First-principles data

formula & symmetry & case & theory & remark & result \\
\hline
Rb2AuCl & R-3m & Se substituting for Cl, 1 in 7 & PBEsol & - & total spin moment per cell 0.997 μB \\
rhombohedral In2Al2P3As & R3m, No. 160 & S_As (next to 3 Al and 1 In), 1 in 6 & r²SCAN+rVV10 & doubtful & total spin moment per cell 0.500 μB; maximum local spin moment 0.044 μB \\
alpha-copper(II) orthovanadate & P-1, No. 2 & P_V, 1 in 4 & r2SCAN & - & total spin moment per cell 6 μB; maximum local spin moment 0.709 μB \\
Ag4Br3I & I-42m & neutral I vacancy, 32-atom cell & r²SCAN+D3(BJ) & doubtful & total spin moment per cell 0.500 μB; maximum local spin moment 0.024 μB \\
InNbO4 & P2/c & Lu substituting for Nb, 12.5% Lu & PBEsol & - & total spin moment per cell 2 μB; maximum local spin moment 0.315 μB \\
rock-salt lead(II) selenide & - & Hf_Pb, 3.7% Hf & PBEsol & - & total spin moment per cell 0.029 μB; maximum local spin moment 0.002 μB \\
rhombohedral KNa2LaCl6 & R3, No. 146 & Pb_Na (site 1 of 2), 1 in 6 & TASK & - & total spin moment per cell 1 μB; maximum local spin moment 0.328 μB \\
enargite-type copper(I) tetrathiophosphate & - & Mn_Cu (site 1 of 2), 1 in 12 & r2SCAN & - & total spin moment per cell 4 μB; maximum local spin moment 3.885 μB \\
monoclinic Ca5Ga2N4 & P21/c, No. 14 & Sc_Ca (site 3 of 3), 1 in 20 & r2SCAN & doubtful: the moment doesn't fit the electron count, so bands are partly filled on this k-mesh & total spin moment per cell 2.688 μB; maximum local spin moment 0.054 μB \\
tetragonal Sr2RhCoSi2 & P-4m2, No. 115 & Co_Si×, 24-atom cell & r²SCAN+rVV10 & doubtful & total spin moment per cell 3.746 μB \\
hexagonal gadolinium(III) oxide & P-3m1, No. 164 & Sr_Gd, 1 in 12 & PBEsol & - & total spin moment per cell 76 μB; maximum local spin moment 6.825 μB \\
Sr3As2 & C2/m & Sn substituting for As, 1 in 14 & HSE06 & - & total spin moment per cell 1 μB; maximum local spin moment 0.505 μB \\
monoclinic GaAlB2P4 & Cm, No. 8 & v_B× (site 1 of 2), 32-atom cell & r2SCAN & doubtful & total spin moment per cell 0.316 μB; maximum local spin moment 0.242 μB \\
rhombohedral ZnReF6 & R-3, No. 148 & O_F, 16.7% O & SCAN & - & total spin moment per cell 2 μB; maximum local spin moment 1.604 μB \\
Zr2VTe6 & - & Va_Te× (next to 1 V and 2 Zr) in a sheet, 27-atom cell & r2SCAN & doubtful & total spin moment per cell 5.706 μB \\
triclinic Li2TlMnBr6 & P-1, No. 2 & v_Br× (site 3 of 3), 30-atom cell & WC & - & total spin moment per cell 13 μB; maximum local spin moment 4.333 μB \\
Mg2GaPN4 & Pmn21 & Hg substituting for Ga, 1 in 4 & LDA & doubtful: the moment doesn't fit the electron count, so bands are partly filled on this k-mesh & total spin moment per cell 0.867 μB; maximum local spin moment 0.177 μB \\
rhombohedral AgF2H & R-3m, No. 166 & v_H×, 32-atom cell & r2SCAN & - & total spin moment per cell 0.999 μB; maximum local spin moment 0.119 μB \\
monoclinic TiRu2IrCo4 & C2/m, No. 12 & v_Ti×, 32-atom cell & HSE06 & doubtful: the cells may be in different spin or electronic states, so their differences needn't come from the stated change & total spin moment per cell 34.86 μB \\
tetragonal ZrP2S6 & P42/m, No. 84 & Pb_P, 1 in 8 & PBEsol & - & total spin moment per cell 1 μB; maximum local spin moment 0.317 μB \\
ullmannite-type IrSbSe & - & Fe_Ir, 1 in 8 & TASK & - & total spin moment per cell 0.996 μB; maximum local spin moment 1.901 μB \\
Rh2O3(II)-type aluminium oxide & - & Te_Al, 12.5% Te & mBJ & - & total spin moment per cell 1 μB; maximum local spin moment 0.521 μB \\
Ba2SrCaS4 & P2/m & P substituting for S (next to 3 Ba, 1 Ca and 2 Sr), 1 in 16 & r²SCAN+D4 & - & total spin moment per cell 1 μB; maximum local spin moment 0.636 μB \\
orthorhombic Ga2Al5N7 & Imm2, No. 44 & C_N (site 2 of 4), 7.14% C & TASK & - & total spin moment per cell 1 μB; maximum local spin moment 0.366 μB \\
monoclinic Ti3SiO8 & Cm, No. 8 & Ti_i×, 36-atom cell & r2SCAN & - & total spin moment per cell 2 μB; maximum local spin moment 0.939 μB \\
Rb2CrF5 & P4/mmm & neutral F interstitial, 32-atom cell & v2-sregTM & doubtful & total spin moment per cell 0.003 μB; maximum local spin moment 2.539 μB \\
hexagonal diamond elemental silicon & - & Na_Si, 1 in 36 & HSE06 & doubtful & total spin moment per cell 0.500 μB; maximum local spin moment 0.035 μB \\
α-NiMoO4 & C2/m & Pt substituting for Mo (site 1 of 2), 1 in 4 & N12 & doubtful: the moment doesn't fit the electron count, so bands are partly filled on this k-mesh & total spin moment per cell 8.245 μB; maximum local spin moment 1.467 μB \\
trigonal TiCo6Si6 & P-31m, No. 162 & Ga_Si (site 1 of 3), 1 in 18 & TM & doubtful & total spin moment per cell 2.134 μB \\
tetragonal Fr2PtH4 & I4/mmm, No. 139 & v_Fr×, 28-atom cell & SCAN+rVV10 & - & total spin moment per cell 1 μB; maximum local spin moment 0.211 μB \\
orthorhombic In2Ga2P3As & Amm2, No. 38 & v_P× (site 2 of 2), 32-atom cell & r2SCAN & doubtful: the moment doesn't fit the electron count, so bands are partly filled on this k-mesh & total spin moment per cell 0.889 μB; maximum local spin moment 0.099 μB \\
monoclinic CaMg2Al2N4 & Cm, No. 8 & v_Mg× (3-fold site), 27-atom cell & TPSS & - & total spin moment per cell 2 μB; maximum local spin moment 0.378 μB \\